compound; symmetry; case; functional; ionization energy [eV]
Mg4MnTe4Se(110); I-4; half a layer of Te termination above Mg, from the bulk band edges; HSE06 hybrid DFT; 6.5
C10H20CaN2O8S2(011); P-1; O termination above 2 H, from the bulk band edges; r2SCAN+rVV10; 7.0
Y4Al2O9(001); P21/c; half a layer of O termination above O, Y, Y, O, O, Al, AlO3, Y, Y, O, O, O, O, Y, Y, AlO3, Al, O, O, Y, Y, O and 2 O, from the bulk band edges; r2SCAN meta-GGA; 6.2
Sr5Al2As6(010); Pbam; Sr termination above Sr and As, from the bulk band edges; HSE06 hybrid DFT; 1.9
SrAl2S4; Cccm; (011) surface, ending in 2 S over Al, from the bulk band edges; HSE06 hybrid DFT; 7.3
Ba3CaRu2O9(01-11); P-3m1; Ba (out of Ba3O) termination above O, from the bulk band edges; r2SCAN meta-GGA; 3.5
ThNiSn(111); F-43m; Th termination above Ni, from the bulk band edges; r2SCAN meta-GGA; 2.6
Cs2KCoF6(001); Immm; half a layer of Cs termination above F, from the bulk band edges; HSE06 hybrid DFT; 6.9
CrNbO4(110); C2/m; O termination above O and Cr, from the bulk band edges; r2SCAN+U; 6.3
orthorhombic perovskite CaZrO3(010); -; O termination above Zr, from the bulk band edges; r2SCAN meta-GGA; 6.3
K2TiF6(10-10); P-3m1; K termination above F, from the bulk band edges; HSE06 hybrid DFT; 9.0
Ca2CrSbO6(10-1); P21/c; 2 O termination above O, from the bulk band edges; r2SCAN+U; 5.5